First-principles data

formula & symmetry & functional & remark & r51 Pockels coefficient [pm/V] & r42 Pockels coefficient [pm/V] & r63 Pockels coefficient [pm/V] & r52 Pockels coefficient [pm/V] & r41 Pockels coefficient [pm/V] & r23 Pockels coefficient [pm/V] \\
\hline
Hf7TiO16 & P1 & r2SCAN & signs depend on the cell's orientation & 0.52 & -0.49 & 0.47 & 0.11 & 0.11 & -0.01 \\